First-principles data

According to r²SCAN+rVV10, Ac₂GeBr₂ [R3̄m, no. 166] has an Ac 6d electron count per atom (filled states) of 1.8, an Ac 5f electron count per atom (filled states) of 0.3, an actinium 5f band centre (filled states only, valence band top at zero) of -2.29 eV, a Ge 4s electron count per atom (filled states) of 1.3, a germanium 4s band centre (filled states only, valence band top at zero) of -6.83 eV and a Ge 4p electron count per atom (filled states) of 3.2. According to r2SCAN, Au6AlBi [P4/mmm] has a Bi 6p electron count per atom (filled states) of 3.2 and an occupied Bi 6p band center relative to the Fermi level of -3.27 eV. According to r2SCAN, AgZnPdF6 [C2/c] has an Ag 4d electron count per atom (filled states) of 9.8, a silver 4d band centre (filled states only, valence band top at zero) of -1.13 eV, a Zn 3d electron count per atom (filled states) of 10, a zinc 3d band centre (filled states only, valence band top at zero) of -4.81 eV, a Pd 4d electron count per atom (filled states) of 8.0 and a palladium 4d band centre (filled states only, valence band top at zero) of -3.37 eV. According to r²SCAN+rVV10, C₂₂H₂₈Br₂N₄O₂PtS₂ [P1̄, no. 2] has a C 2p electron count per atom (filled states) of 2.8, a carbon 2p band centre (filled states only, valence band top at zero) of -5.10 eV, an O 2p electron count per atom (filled states) of 4.6, an oxygen 2p band centre (filled states only, valence band top at zero) of -3.86 eV, a S 3p electron count per atom (filled states) of 4.2 and a sulfur 3p band centre (filled states only, valence band top at zero) of -2.67 eV. At the r²SCAN+U level, SrAcCoO₄ [Ama2, no. 40] shows an O 2p electron count per atom (filled states) of 5.0 and an occupied O 2p band center relative to the Fermi level of -2.78 eV. At the r²SCAN+rVV10 level, Ag2ZnSnTe4 [I-4] shows a Sn 5p electron count per atom (filled states) of 2.2, a Te 5s electron count per atom (filled states) of 1.8, a tellurium 5s band centre (filled states only, valence band top at zero) of -11.44 eV, a Te 5p electron count per atom (filled states) of 4.6 and a tellurium 5p band centre (filled states only, valence band top at zero) of -2.77 eV. At the r²SCAN+rVV10 level, C₄H₅N₃O₂ [P2₁/c, no. 14] shows a N 2p electron count per atom (filled states) of 3.5 and a nitrogen 2p band centre (filled states only, valence band top at zero) of -3.75 eV. According to r²SCAN+rVV10, Au2Bi2Sb [R-3m] has an Au 5d electron count per atom (filled states) of 9.6, an occupied Au 5d band center relative to the Fermi level of -4.87 eV, a Bi 6s electron count per atom (filled states) of 1.9, an occupied Bi 6s band center relative to the Fermi level of -10.96 eV, a Bi 6p electron count per atom (filled states) of 3.2 and an occupied Bi 6p band center relative to the Fermi level of -2.99 eV. At the r2SCAN level, Ca2MnPd3As4 [P-4m2] shows a Mn 3d electron count per atom (filled states) of 5.5, an occupied Mn 3d band center relative to the Fermi level of -3.24 eV, a Pd 4d electron count per atom (filled states) of 9.3, an occupied Pd 4d band center relative to the Fermi level of -3.50 eV, an As 4s electron count per atom (filled states) of 1.7 and an occupied As 4s band center relative to the Fermi level of -11.34 eV. According to r²SCAN+rVV10, K2Ag2SnS4 [P2/c] has a K 3p electron count per atom (filled states) of 6.0, a potassium 3p band centre (filled states only, valence band top at zero) of -13.44 eV, an Ag 4d electron count per atom (filled states) of 9.8, a silver 4d band centre (filled states only, valence band top at zero) of -2.99 eV, a Sn 5s electron count per atom (filled states) of 1.2 and a tin 5s band centre (filled states only, valence band top at zero) of -8.32 eV. At the r2SCAN level, V2P [P-62m] shows a V 3d electron count per atom (filled states) of 4.1, an occupied V 3d band center relative to the Fermi level of -2.12 eV, a P 3p electron count per atom (filled states) of 3.7 and an occupied P 3p band center relative to the Fermi level of -5.11 eV. At the r2SCAN level, In2IrO6 [P42/mnm] shows an In 5s electron count per atom (filled states) of 0.5, an indium 5s band centre (filled states only, valence band top at zero) of -5.38 eV, an In 5p electron count per atom (filled states) of 0.7, an indium 5p band centre (filled states only, valence band top at zero) of -3.99 eV, an Ir 5d electron count per atom (filled states) of 6.1 and an iridium 5d band centre (filled states only, valence band top at zero) of -4.62 eV. At the r²SCAN+rVV10 level, PbCdOF₂ [Cmcm, no. 63] shows a Pb 6s electron count per atom (filled states) of 1.8, a lead 6s band centre (filled states only, valence band top at zero) of -5.28 eV, a Pb 6p electron count per atom (filled states) of 0.9, a lead 6p band centre (filled states only, valence band top at zero) of -3.00 eV, a Cd 4d electron count per atom (filled states) of 9.9 and a cadmium 4d band centre (filled states only, valence band top at zero) of -6.67 eV. According to r²SCAN+U, Li₂FeW₂O₈ [P1̄, no. 2] has a Fe 3d electron count per atom (filled states) of 6.1, an iron 3d band centre (filled states only, valence band top at zero) of -3.26 eV, a W 5d electron count per atom (filled states) of 3.0, a tungsten 5d band centre (filled states only, valence band top at zero) of -5.82 eV, an O 2p electron count per atom (filled states) of 4.9 and an oxygen 2p band centre (filled states only, valence band top at zero) of -4.21 eV. According to r2SCAN, Li₄PbSnO₆ [C2, no. 5] has a Sn 5p electron count per atom (filled states) of 0.9, a tin 5p band centre (filled states only, valence band top at zero) of -3.20 eV, an O 2p electron count per atom (filled states) of 5.1 and an oxygen 2p band centre (filled states only, valence band top at zero) of -1.59 eV. According to r2SCAN, Pd₃Au₂Bi₂ [C2/m, no. 12] has a Bi 6p electron count per atom (filled states) of 3.1 and an occupied Bi 6p band center relative to the Fermi level of -3.91 eV.